[r2SCAN on r2SCAN+rVV10 geometries] α-cristobalite SiO2(101) with 4.9 single silanols per nm², C atom (in C5H7CuO2; bonded to O and 2 C; one of 2 alike) of the adsorbed product of the step O-H* + Cu(acac)2 → O-Cu(acac)* + Hacac, coverage 0.61 per nm² (remark: the product may have lower forms): Bader effective charge of carbon in the ground state = 0.69 e, net Bader charge of the core-ionized carbon atom, core-hole charge included = -0.39 e, core-hole-induced increase in the adsorbate's Bader electron count (overestimates CT) = 0.20